Computed values

crystal & space group & functional & reflectivity at 450 nm [%] & reflectivity at 550 nm [%] & reflectivity at 633 nm [%] & reflectivity at 650 nm [%] \\
\hline
Au6Ga2Sb & C2/m & r2SCAN meta-GGA & 71 & 76 & 78 & 78 \\
IrAsTe4 & P2/m & r2SCAN+rVV10 & 63 & 59 & 57 & 56 \\
RhPd3Ge4 & Pm & r2SCAN meta-GGA & 52 & 52 & 51 & 51 \\
ordered Cr2Ge0.5Si0.5C & P-6m2 & r2SCAN meta-GGA & 46 & 48 & 51 & 52 \\
ScNi3Ge2 & P63/mmc & r2SCAN meta-GGA & 47 & 47 & 53 & 55 \\
Pd4PtAu & P4/mmm & r2SCAN meta-GGA & 64 & 69 & 72 & 72 \\
MnRuSi2 & Pmma & r2SCAN meta-GGA & 46 & 43 & 43 & 42 \\
Y2CoNiSi4 & Amm2 & r2SCAN meta-GGA & 43 & 47 & 45 & 44 \\
Hf2Ni3CuIn2 & P3m1 & r2SCAN meta-GGA & 47 & 46 & 40 & 39 \\
ordered SrNi2Sb1.5As0.5 & P-4m2 & r2SCAN meta-GGA & 30 & 38 & 49 & 50 \\
Ca2Rh2Al & Immm & r2SCAN meta-GGA & 44 & 49 & 48 & 48 \\
ordered Hf1.5Zr0.5Rh & P4/mmm & r2SCAN meta-GGA & 44 & 59 & 63 & 63 \\